compound  case  theory  remark  work function φ [eV]
BiInSe2Te  nanosheet  DFT-PBE  doubtful  5.80
HfVSe4  nanosheet  DFT-PBE  doubtful  5.17
VSe2  sheet  DFT-HSE06  doubtful: this k-mesh is coarse for a metal  5.20
TiVPbS6  nanosheet, fixed TiVSnS6 cell  revPBE  doubtful  5.65